formula & symmetry & system & functional & result & measured \\
\hline
TlTa$_{8}$W$_{6}$Si$_{14}$N$_{35}$ & P-6, #174 & - & r2SCAN & density 7.71 g/cm³; energy above competing phases 33 meV/atom; cohesive energy 6.55 eV/atom; states at Fermi level 0.01 per eV per atom & - \\
Ac$_{2}$Sn$_{2}$O$_{7}$ & Fd-3m, #227 & - & r2SCAN & density 8.18 g/cm³; energy above competing phases -105 meV/atom; cohesive energy 5.80 eV/atom & - \\
BaTi$_{4}$N$_{4}$ & Cmmm, #65 & - & r2SCAN & density 4.54 g/cm³; cohesive energy 5.90 eV/atom; states at Fermi level 0.602 per eV per atom & - \\
Al$_{2}$WO$_{6}$ & P321, #150 & - & r2SCAN & density 6.46 g/cm³; energy above competing phases 72 meV/atom; cohesive energy 6.37 eV/atom & - \\
W(AsO$_{3}$)(AsO$_{4}$) & P3, #143 & - & r2SCAN+U & density 5.00 g/cm³; energy above competing phases 49 meV/atom & - \\
CuAg$_{5}$ & P4/nmm, #129 & - & r2SCAN & density 10.23 g/cm³; energy above competing phases 26 meV/atom; cohesive energy 3.01 eV/atom; states at Fermi level 0.27 per eV per atom & - \\
delta-Pd$_{2}$Al$_{3}$ & - & - & r2SCAN & density 6.15 g/cm³; energy above competing phases -42 meV/atom; cohesive energy 4.60 eV/atom; states at Fermi level 0.22 per eV per atom & density 6.132 g/cm³ (X-ray) \\
PrFeSi & P4/nmm, #129 & - & r2SCAN & density 6.20 g/cm³; energy above competing phases 70 meV/atom; states at Fermi level 0.68 per eV per atom & - \\
KPt$_{2}$Hg$_{4}$ & P4/mmm, #123 & - & r2SCAN & density 11.89 g/cm³; energy above competing phases 198 meV/atom; cohesive energy 2.06 eV/atom; states at Fermi level 0.29 per eV per atom & - \\
ThZr5C5N & P21/m & - & r2SCAN & density 7.59 g/cm³; cohesive energy 7.49 eV/atom; states at Fermi level 0.137 per eV per atom & - \\
Pd$_{4}$AsSe$_{7}$ & P2$_{1}$, #4 & - & r2SCAN & density 6.97 g/cm³; energy above competing phases 30 meV/atom; cohesive energy 3.39 eV/atom; states at Fermi level 0.22 per eV per atom & - \\
Rb$_{2}$GaAlF$_{6}$ & Fm-3m, #225 & - & r2SCAN+rVV10 & density 4.03 g/cm³; energy above competing phases 106 meV/atom; cohesive energy 4.53 eV/atom & - \\
Ti$_{5}$WO$_{13}$ & P2/m, #10 & - & r2SCAN & density 4.49 g/cm³; energy above competing phases 49 meV/atom; cohesive energy 6.66 eV/atom & - \\
RbHfON & P4/nmm, #129 & - & r2SCAN+rVV10 & density 6.84 g/cm³; cohesive energy 6.02 eV/atom & - \\
Ra5Hg3Sb & Cmmm & no spin & r2SCAN+D4 & density 8.06 g/cm³; states at Fermi level 0.589 per eV per atom & - \\
Nd$_{2}$Ni$_{2}$Sn & Immm, #71 & - & PBEsol & density 8.43 g/cm³; energy above competing phases 1 meV/atom; states at Fermi level 0.81 per eV per atom & - \\
Ba11BiCu6W6O36 & P1 & - & r2SCAN+U & density 7.69 g/cm³; energy above competing phases 29 meV/atom & - \\
Nb2HgZn5 & P4/mmm & - & r2SCAN+rVV10 & density 9.50 g/cm³; energy above competing phases 82 meV/atom; cohesive energy 2.93 eV/atom; states at Fermi level 0.35 per eV per atom & - \\
Ba$_{2}$CaMoO$_{6}$ & I4/m, #87 & - & r2SCAN & density 5.70 g/cm³; energy above competing phases -49 meV/atom; cohesive energy 5.82 eV/atom & - \\
LiMg2BeGa3Te8 & P-4 & - & r2SCAN & density 4.68 g/cm³; energy above competing phases 11 meV/atom; cohesive energy 3.04 eV/atom & - \\
MoZn$_{15}$ & P-6m2, #187 & - & r2SCAN+rVV10 & density 7.97 g/cm³; energy above competing phases 48 meV/atom; cohesive energy 1.93 eV/atom; states at Fermi level 0.44 per eV per atom & - \\
Ba$_{6}$Fe$_{7}$O$_{16}$Cl & I-42d, #122 & - & r2SCAN+U+rVV10 & density 4.45 g/cm³; energy above competing phases 36 meV/atom & - \\
Na2PaBr6 & Pnnm & - & r2SCAN+rVV10 & density 4.35 g/cm³; energy above competing phases 5 meV/atom; cohesive energy 3.74 eV/atom & - \\
HfSn2O4 & P42/mbc & - & r2SCAN & density 6.62 g/cm³; energy above competing phases 79 meV/atom; cohesive energy 5.82 eV/atom & - \\